The (11-20) surface plane of ordered Rb0.5K0.5H (space group R-3m) (8.3 Å thin film) was studied in DFT (r2SCAN) (remark: doubtful: it includes the strain energy of another functional's geometry), where its surface energy γ equals 0.30 J/m2.
Within MACE-MPA-0 (machine-learned potential), the (0 1 0) surface plane of TiTaNbC3 (space group Imm2) (8.9 Å thin film) is found to have a surface energy γ of 1.94 J/m2.